Calculated properties

adsorbate-free Pd (111) facet, surface Pd atom (bonded to H and 9 Pd; level with the adsorbate-free surface's top heavy atom; one of 6 alike) beside reacted trisilylamine (split into H6NSi3 (on Pd) and 3 × H (on Pd)), coverage 0.95 per nm² by r2SCAN ΔSCF on r2SCAN+rVV10 geometries (remark: its lab check passed, but had no case like this; other products may be lower) -> Pd 3d5/2 BE (vs. EF, one-point calibration to experiment) 335.07 eV, ΔBE(Pd 3d5/2) vs. the substrate peak -0.01 eV, initial-state contribution to the Pd 3d5/2 core-level shift relative to the substrate peak -0.29 eV, final-state contribution to the Pd 3d5/2 core-level shift relative to the substrate peak 0.28 eV